{"formula": "monoclinic Pd2PSb2Cl", "sg": "No. 4", "xc": "DFT-PBEsol", "density of states N(E) averaged over approximately E_F ± 0.4 eV [states/eV per atom]": 0.292}
{"formula": "tetragonal WPtNi4Si6", "sg": "No. 99", "xc": "HSEsol", "density of states N(E) averaged over approximately E_F ± 0.4 eV [states/eV per atom]": 0.222}
{"formula": "tetragonal NpCu4Al8", "sg": "No. 139", "case": "+3% biaxial strain in the (001) plane", "xc": "DFT-r2SCAN", "density of states N(E) averaged over approximately E_F ± 0.4 eV [states/eV per atom]": 0.436, "spin polarization near E_F [%]": 39.12, "strain energy [meV per atom]": 20.79, "average in-plane stress (σ_xx + σ_yy)/2 (tensile > 0) [GPa]": 6.871}
{"formula": "cubic InTe2", "sg": "No. 205", "xc": "DFT (LDA)", "density of states N(E) averaged over approximately E_F ± 0.4 eV [states/eV per atom]": 0.500}
{"formula": "tetragonal Hf3MnPd12", "sg": "No. 123", "xc": "DFT (LDA)", "density of states N(E) averaged over approximately E_F ± 0.4 eV [states/eV per atom]": 0.341, "spin polarization near E_F [%]": 14.26, "highest spin moment of any atom [Bohr magnetons]": 3.914}
{"formula": "monoclinic Sn4Cd2Se3Te3", "sg": "No. 10", "case": "at 2 GPa", "xc": "DFT-r2SCAN", "density of states N(E) averaged over approximately E_F ± 0.4 eV [states/eV per atom]": 0.117}
{"formula": "tetragonal Mo5Ge3", "sg": "No. 140", "case": "+2.25% shear strain between [100] and [001]", "xc": "DFT (LDA)", "density of states N(E) averaged over approximately E_F ± 0.4 eV [states/eV per atom]": 0.672}
{"formula": "tetragonal Pd10AlGaAs2", "sg": "No. 139", "xc": "DFT-HSE06", "density of states N(E) averaged over approximately E_F ± 0.4 eV [states/eV per atom]": 0.129, "isotropic shear modulus μ (Hill approximation) [GPa]": 69.04, "VRH-averaged elastic modulus E [GPa]": 182.3, "second-order elastic constant C11 [GPa]": 280.8, "second-order elastic constant C12 [GPa]": 101.3, "second-order elastic constant C13 [GPa]": 127.2}